Within rev-vdW-DF2, C6* chain scission to CCCC* and C2* on Mo(110) (chain-C6: a chain of bare carbon atoms) (remark: not checked against measurements) is found to have a reaction energy (each species adsorbed separately) of -0.87 eV.

*CH$_{3}$C → *CH$_{2}$C + *H over Ru(0001) was studied in r2SCAN+rVV10//rev-vdW-DF2 (remark: not checked against measurements), where its reaction energy (each species adsorbed separately) equals -0.18 eV.